With r²SCAN+rVV10, we obtain for a freestanding HfO2 membrane with (011) faces and 8 cation layers, derived from the monoclinic P21/c polymorph (5 H2O adsorbed on each surface per 37 Å² cell) (remark: not checked against measurements) an effective coordination number in cation layer 1 (counted from the surface, mean of both faces) of 6.6, an effective coordination number in cation layer 2 (counted from the surface, mean of both faces) of 6.6, an effective coordination number in cation layer 3 (counted from the surface, mean of both faces) of 6.7 and an effective coordination number in cation layer 4 (counted from the surface, mean of both faces) of 6.7.
With r²SCAN+rVV10, we obtain for an antipolar Pbca ZrO2 (100) slab in vacuum (6 cation layers) (indices based on a 10.1 × 5.3 × 5.1 Å unit cell, -1.5% in-plane biaxial strain, no adsorbates) (remark: not checked against measurements) an effective coordination number in cation layer 1 (counted from the surface, mean of both faces) of 5.5, an effective coordination number in cation layer 2 (counted from the surface, mean of both faces) of 6.8 and an effective coordination number in cation layer 3 (counted from the surface, mean of both faces) of 6.9.
Calculations on a freestanding (010)-oriented Hf0.5Zr0.5O2 thin film 4 cation layers thick, cut from the ferroelectric orthorhombic Pca2_1 phase (polarization along c, alternating Hf and Zr planes, 2 O per 27 Å² cell on each surface replaced by 2 F each) with r²SCAN+rVV10 (remark: not checked against measurements; it may have no barrier to the lower form; only metastable) yield an effective coordination number in cation layer 1 (counted from the face with the higher vacuum level) of 6.2, an effective coordination number in cation layer 2 (counted from the face with the higher vacuum level) of 6.8, an effective coordination number in cation layer 3 (counted from the face with the higher vacuum level) of 6.5 and an effective coordination number in cation layer 4 (counted from the face with the higher vacuum level) of 6.7.